Computed values

With r2SCAN+rVV10, we obtain for P21/c Hf0.5Zr0.5O2 co-doped with 12.5% Al and 6.25% Si on the cation sublattice, charge-compensated by vacancies on 3.12% of O sites (fully relaxed, single Hf13Zr13Al4Si2O62 SQS) (remark: not checked against measurements; the polar phase is strongly distorted) an energy difference from the polar Pca2_1 phase, E − E(Pca2_1) of -80.1 meV per formula unit.